DFT results

| Formula | Symmetry | System | Functional | Remark | Result |
|---|---|---|---|---|---|
| rhombohedral ZnZr₆Cl₁₂ | R3̄, No. 148 | - | DFT-HSE06 | - | calculated least direct gap 1.20 eV |
| rhombohedral Tl₃Au₅S₄ | R3̄m, No. 166 | (101̄0) slab | DFT-r2SCAN | perhaps lowered by a distortion | surface energy 0.22 J/m2 |
| monoclinic ordered ZnSiSb₀.₅As₁.₅ | C2, No. 5 | - | r2SCAN's bands fitted to HSE06's (with spin-orbit coupling) | - | band gap of the bands used, in HSE06 with spin-orbit coupling 1.29 eV |
| rhombohedral TlPbO₃ | R3̄, No. 148 | - | DFT-r2SCAN | - | density 10.06 g/cm³; energy above competing phases 109 meV/atom; cohesive energy 3.52 eV/atom; states at Fermi level 0.48 per eV per atom |